Simulation summary

## bare tetragonal SrTiO3(001), SrO-ended, ordered monolayer of C6H6O (R-OH → RO* + H*, R = phenyl, H* on a surface anion), molecules packed at 2.2 per nm², 2 to a cell
rev-vdW-DF2 results
remark: not checked against measurements
reaction energy per molecule (from the uncoated surface and the gas, negative if favourable): -2.01 eV
reaction energy per area (from the uncoated surface and the gas, negative if favourable): -4.4 eV/nm²

## HF-modified H:Si0.5Ge0.5(100)-(2×1) (3.3 added HF/nm², originally one H per dimer atom), recoil ejection of SiHF from the surface, 1.22 nm² cell, 0 K, initial velocity along the outward normal given to the whole SiHF unit, which is anchored by 2 Si-Ge bonds and whose Si sits 3.13 Å below the top atom
r²SCAN results
remark: Bader's method divides the host's own bonds unreliably
Bader charge of the kicked Si (before the kick): 1.67 e
mean Bader charge of the Ge bonded to it (before the kick): -0.23 e

## amorphous oxide with a metal composition of In:Ga:Zn = 2:1:3, O atom (bonded to 2 Ga and 1 Zn; 3.43 Å from the defect) at interstitial H (charge +1; as a hydroxyl; nearest metals Ga at 2.5 Å, In at 2.5 Å, Ga at 2.8 Å, Zn at 2.9 Å and In at 2.9 Å)
r²SCAN results
remark: not checked against measurements; a learned potential made the glass; without the cell's charged background, about 0.2 eV higher per unit of positive charge; with the core hole its sign may differ
initial-state O 1s binding-energy shift (relative to its element's mean in the defect-free film): -0.13 eV
initial-state O 1s binding-energy shift (relative to the same atom without the defect): 0.12 eV

## slab of Ge(100)-(2×1) with one OH and one H bonded to every dimer, OH lining one side of the row and H the other, etch step (*Ge)2(*GeH)Ge(OH) + H2O(g) → (*Ge)(*GeH)Ge(OH)2 + *GeH (H2O breaking the Ge-Ge back bond), at the Ge coordinated before reaction to one O (1.80 Å) and three Ge (2.44, 2.45, 2.52 Å), the 2.45 Å bond breaking, 1.28 nm² cell
r²SCAN+rVV10 results
Ge-O distance at the transition state (a bond that the reaction forms): 1.90 Å
Ge-H distance at the transition state (a bond that the reaction forms): 1.77 Å
O-H distance at the transition state (a bond that the reaction breaks): 1.25 Å
Ge-Ge distance at the transition state (a bond that the reaction breaks): 3.44 Å
lower bound on the transition state's imaginary frequency: 850 cm-1

## rutile stannic oxide, Sn-site Mo, spin-polarized, total moment 0 μB at charge state +2 and 1 μB at charge state +1
r²SCAN + one-dimensional multiphonon theory with HSE06 coupling results
remark: other routes probably dominate; depends on where the coupling is taken; such values missed their lab check badly, and real capture can be far faster
direct multiphonon capture cross-section at 300 K (hole capture at charge +1): 6.4e-21 cm²

## a-InGaZnO4 (6.9 OH/nm²), N atom (in C8H23N2Si; bonded to H, 2 C and Si; donating an H bond to O) of reacted SiH2(NEt2)2 (turned into C8H23N2Si (with H from the slab, on Ga and O)), surface coverage 0.43 nm⁻²
HSE06 ΔSCF on r²SCAN+rVV10 geometries results
remark: not checked against measurements; one small patch, and a learned potential made the glass; the surface is metastable, as it has a lower form; other products may be lower
core-level N 1s binding-energy shift (relative to N bonded to 2 C and Si in gaseous SiH2(NEt2)2): 0.93 eV

## zinc blende ZnS (F-43m), pair made of Zn-site Na and Zn-site Na, charge state 0
r²SCAN results
remark: such values missed their lab check, which had only other elements
initial-state S 2p binding-energy shift from the perfect crystal (one atom 2.0 Å from the defect's centre): 0.89 eV
initial-state S 2p binding-energy shift from the perfect crystal (mean over 2 atoms 2.4 Å from the defect's centre): -0.77 eV
initial-state S 2p binding-energy shift from the perfect crystal (one atom 2.6 Å from the defect's centre): 0.99 eV
initial-state Zn 2p binding-energy shift from the perfect crystal (one atom 3.9 Å from the defect's centre): 0.18 eV
initial-state S 2p binding-energy shift from the perfect crystal (mean over 2 atoms 4.0 Å from the defect's centre): -0.88 eV
initial-state Zn 2p binding-energy shift from the perfect crystal (mean over 2 atoms 4.1 Å from the defect's centre): 0.13 eV

## AlN(10-10) passivated with one NH2 group per top-layer Al and one H atom per top-layer N, reaction N-H* + AlH3(NMe3) → N-AlH2(NMe3)* + H2 (first ligand exchange), A_cell = 0.93 nm²
r²SCAN+rVV10 results
zero-point correction to the activation barrier (from the adsorbed state): -0.12 eV
zero-point correction to the transition-state energy (relative to the separated reactants): -0.07 eV
zero-point correction to the adsorption energy before reaction: 0.05 eV